PBEsol on HSE06 geometries run on beta-Ga2O3 in C2/m, carbon incorporated on the oxygen sublattice (CO), charge -1, spin 1/2, on the O site with 3 Ga at a mean 1.87 Å, about Cs symmetry, nucleus: Ga with 1 C at 1.90 Å and 5 O at 1.97 to 2.24 Å, 1.9 Å from the atom with the most spin (remark: the isotropic part lacks core polarization) finished: isotropic ⁶⁹Ga hyperfine coupling a = -196 MHz, axial ⁶⁹Ga hyperfine coupling b (A∥ = a + 2b) = 6.09 MHz
transition-state theory on RPBE//r2SCAN+rVV10 run on α-cristobalite SiO2(101) with 4.9 single silanols per nm², reaction O-SiF3* + H2O → O-SiF2(OH)* + HF (co-reactant's ligand exchange; following O-H* + SiF4 → O-SiF3* + HF; the grafted Si is bonded to one O of the surface), 1.63 nm² cell (remark: r2SCAN+rVV10 missed its lab check on barriers; a higher saddle may lie on the way) finished: log10 of the rate of crossing the barrier in s⁻¹ (from the gas at 1 Torr, per free site, 100 °C) = -9.1, log10 of the rate of crossing the barrier in s⁻¹ (from the gas at 1 Torr, per free site, 200 °C) = -7.1, log10 of the rate of crossing the barrier in s⁻¹ (from the gas at 1 Torr, per free site, 300 °C) = -5.8, log10 of the rate of crossing the barrier in s⁻¹ (from the gas at 1 Torr, per free site, 400 °C) = -4.9, log10 of the rate constant of crossing the barrier in s⁻¹ (from the adsorbed state, 100 °C) = -2.6, log10 of the rate constant of crossing the barrier in s⁻¹ (from the adsorbed state, 200 °C) = 0.2
r²SCAN run on 4H-SiC in P63mc, Ti on Si's site next to interstitial O, 4H polytype, charge +1, Cs symmetry, atom: the defect's O, with 1 C, 1 Si and 1 Ti as neighbours finished: single-atom (Einstein) wavenumber (stiffest axis, with all other atoms held) = 907 cm-1, single-atom (Einstein) wavenumber (middle axis, with all other atoms held) = 605 cm-1, single-atom (Einstein) wavenumber (softest axis, with all other atoms held) = 270 cm-1
r2SCAN+rVV10 run on initially adsorbate-free monoclinic WO3(001) after uptake of 1.8 HF per nm², surface unit cell of 1.08 nm² finished: mean Bader charge (added F bonded to 1 W) = -0.63 e, mean F-W bond length (added F bonded to 1 W) = 1.875 Å
r2SCAN on HSE06 geometries run on β-Si3N4 in P6_3/m, rhodium incorporated on the silicon sublattice (RhSi), charge -2, spin 3/2, about Cs symmetry, nucleus: N with 2 Si at 1.64 to 1.65 Å and 1 Rh at 2.00 Å, 2.0 Å from the atom with the most spin (remark: in a test radical the isotropic part was over 25% off the all-electron value) finished: isotropic ¹⁴N hyperfine coupling a = 8.92 MHz, axial ¹⁴N hyperfine coupling b (A∥ = a + 2b) = -1.50 MHz
DD-r2SCAN run on zinc-blende ZnS in F-43m, silver incorporated on the zinc sublattice (AgZn), ground-state structure at each charge state q (remark: not checked against measurements) finished: lowest principal value of the elastic dipole (positive if it expands the crystal) (charge +1, Fermi level at the valence band top) = 1.9 eV, middle principal value of the elastic dipole (positive if it expands the crystal) (charge +1, Fermi level at the valence band top) = 2.7 eV, highest principal value of the elastic dipole (positive if it expands the crystal) (charge +1, Fermi level at the valence band top) = 7.5 eV
rev-vdW-DF2 run on bare (111)-oriented nickel surface, ordered monolayer of the thiol C6H6S (R-SH → RS* + ½ H2, R = phenyl), 3.85 × 10¹⁴ molecules/cm², 2 per cell (remark: this kind of calculation missed its lab check; such tilts were far too large; a ring has leant over, and binds through its carbons) finished: mean tilt of the tails from the surface normal = 48 degrees
rev-vdW-DF2 run on dissociation of adsorbed HCOOH into adsorbed CHOH and O on CO-precovered Mo(321) (9.0 CO per nm²), 1.11 nm² surface supercell (remark: the layer has a lower arrangement that the search missed; the barrier may be too high, as the path starts above the reactants' lowest state; the layer rearranges into a higher form than its reference, and a lower one may exist; the search may have missed a lower arrangement of the layer) finished: O-C distance in the transition state (breaking bond) = 1.82 Å, magnitude of the transition state's imaginary frequency (rigid slab) = 373 cm-1, net Bader charge on the adsorbate in the transition state = -1.07 e, zero-point correction to the forward barrier = -0.06 eV
r²SCAN run on amorphous form of In2O3, O atom (bonded to 4 In; 3.06 Å from the defect) at an O vacancy holding two H (charge +2; as one H on metal and a hydroxyl; the missing O was bonded to 3 In; nearest metals In at 2.2 Å, In at 2.3 Å, In at 2.4 Å, In at 3.2 Å and In at 3.2 Å) (remark: such values missed their lab check; a learned potential made the glass) finished: quadrupole coupling C_Q of ¹⁷O = -0.72 MHz, field-gradient asymmetry η = 0.79
PBEsol on rescaled r2SCAN geometries run on Ru2Al3 in I4/mmm, argon diffusing interstitially (remark: not checked against measurements; the small cell strains the interstitial, raising its energy; the small cell strains the saddle, raising its energy; a lower path may have been missed) finished: migration barrier for diffusion in three dimensions (without zero-point energy) = 1.75 eV, migration barrier for diffusion in three dimensions (with zero-point energy from r2SCAN) = 1.74 eV
PBEsol ΔSCF on r2SCAN+rVV10 geometries run on bare (0001)-oriented ruthenium surface, C atom (bonded to H and 2 C; one of 2 alike) of intact adsorbed aniline, 0.99 nm⁻² coverage (remark: not checked against measurements) finished: core-level C 1s binding-energy shift (relative to C bonded to H and 2 C in gaseous aniline, C-C 1.39 Å, the higher in binding energy of 2 such, after adding the adsorbate-free surface's work function) = -0.22 eV
r2SCAN+rVV10 run on Rh(111) with no preadsorbed species, gain peak (mostly the antisymmetric C-H stretch of CH3 bonded to C; the lower in wavenumber of 2 such) in the infrared difference spectrum (after less before, reacting groups only, field normal to the surface, 20 cm-1 line width) of the step ZnEt2 → ZnEt* + Et*, 1.0 nm² supercell (remark: such values missed their lab check in r2SCAN+rVV10; the product may have lower forms) finished: harmonic wavenumber = 2991 cm-1
LAK on r2SCAN geometries run on a-InGaO (In:Ga = 1:2), Ga atom (bonded to 4 O; 2.88 Å from the defect) at interstitial H (charge +1; as a hydroxyl; nearest metals Ga at 2.4 Å, Ga at 2.5 Å, In at 2.6 Å, Ga at 2.9 Å and In at 3.3 Å) (remark: such values missed their lab check; a learned potential made the glass; includes a lasting rearrangement of the glass) finished: quadrupole coupling C_Q of ⁷¹Ga = 17.8 MHz
RPBE on r2SCAN geometries run on V2AlC in P63/mmc, K migration by the vacancy mechanism, on Al's site, paired with a vacancy of Al (remark: the same calculation in r2SCAN missed its lab check; diffusion in real samples may be far faster) finished: activation energy of diffusion with equilibrium vacancies (against bulk Al) = 2.92 eV
HISS run on a Si vacancy near the interface of Al2O3 on Si(001), 8.6 Å into the Si from interface 1, the upper (001) face of Si against Al2O3, at a site bonded to 4 Si, Fermi level at the VBM of Si, against Si (remark: one site in one model; not checked against measurements) finished: formation energy (charge -2) = 6.94 eV
LAK on r2SCAN geometries run on a-GaZnO (Ga:Zn = 5:1), O atom (bonded to 3 Ga at 1.86 to 1.92 Å), pristine, quenched model 7 (remark: such values missed their lab check; a learned potential made the glass) finished: quadrupole coupling C_Q of ¹⁷O = 4.76 MHz
r²SCAN run on Zn→Al substitution (Zn in place of Al) at the Σ3 (112)[1-10] symmetric tilt GB in CsCl-structure IrAl, replacing the least crowded aluminum atom, one solute atom for every 0.88 nm² (remark: not checked against measurements) finished: segregation energy from a substitutional site in bulk IrAl (negative if bound) = 0.16 eV
HSE run on wurtzite AlN, magnesium incorporated on the aluminum sublattice paired with calcium incorporated on the aluminum sublattice (MgAl–CaAl), charge 0, spin 1, about Cs symmetry, nucleus: N with 4 Al at 1.86 to 1.90 Å, 2.79 Å from the atom with the most spin, mean of 2 alike (remark: the ground state is unsure) finished: principal ¹⁴N hyperfine value (smallest in size) = 0.04 MHz, principal ¹⁴N hyperfine value (middle in size) = 0.06 MHz, principal ¹⁴N hyperfine value (largest in size) = 5.25 MHz, core-polarization part of the isotropic ¹⁴N hyperfine coupling = -1.65 MHz
r2SCAN-D4//ωB97X-D3(BJ) run on formation of RhH(NH2)2(CO)3 from RhH(CO)3 and N2H4 by gas-phase oxidative addition (remark: the same calculation in ωB97M-V missed its lab check on activation energies; spin-contaminated) finished: activation enthalpy at 298 K (from separated reactants, singlet path) = 183.3 kJ/mol
G0W0@ωB97X-D3(BJ)//ωB97X-D3(BJ) run on gaseous TaCl3Br2, name: dibromotrichlorotantalum (remark: not checked against measurements) finished: binding energy of occupied level 1 (counted from the highest, with levels of like energy grouped) = 10.9 eV, binding energy of occupied level 2 (counted from the highest, with levels of like energy grouped) = 11.3 eV, binding energy of occupied level 3 (counted from the highest, with levels of like energy grouped) = 11.5 eV, binding energy of occupied level 4 (counted from the highest, with levels of like energy grouped) = 11.6 eV, binding energy of occupied level 5 (counted from the highest, with levels of like energy grouped) = 11.7 eV, binding energy of occupied level 6 (counted from the highest, with levels of like energy grouped) = 12.5 eV
PBEsol with a finer k-mesh on r2SCAN+rVV10 geometries run on Pca2_1 Hf0.5Zr0.5O2(111) ferroelectric capacitor with Pt(111) electrodes under short-circuit boundary conditions, 6 cation planes thick, ordered alloy, fcc Pt strained to fit the film, abrupt single-domain model, polarization counted from cubic fluorite, with 1/2 O removed for each outermost cation at its top interface, at the bottom electrode (remark: the same calculation in r2SCAN+rVV10 missed its lab check; an electrode reconstructed; includes any change in the interface's bonding) finished: change in the electron barrier on polarization switching (pointing away from the electrode minus toward it) = 0.03 eV
ωB97M-V//ωB97X-D3(BJ) run on gas-phase dissociation LaH(NMe2)2⁻ → La(NMe2)2 + H⁻ (remark: not checked against measurements) finished: dissociation energy at 0 K = 2.54 eV
CCSD(T) with measured sublimation enthalpies and rev-vdW-DF2's formation energy of the solid run on TiSi2 deposition via TiF4(g) + 2 Si2Cl6(g) + 6 H2(g) → TiSi2(s) + 2 SiF2(g) + 12 HCl(g) finished: reaction enthalpy at 298 K = 9.85 eV
binary-encounter-Bethe (BEB) theory on Hartree-Fock orbitals with an ωB97M-V threshold run on gaseous TeH(NiPr2), name: (diisopropylamido)hydridotellurium (remark: not checked against measurements) finished: electron-impact ionization rate coefficient (Maxwellian electrons, kT = 2 eV) = 1.1e-15 m³/s, electron-impact ionization rate coefficient (Maxwellian electrons, kT = 3 eV) = 6.9e-15 m³/s, electron-impact ionization rate coefficient (Maxwellian electrons, kT = 5 eV) = 3.8e-14 m³/s, electron-impact ionization rate coefficient (Maxwellian electrons, kT = 10 eV) = 1.8e-13 m³/s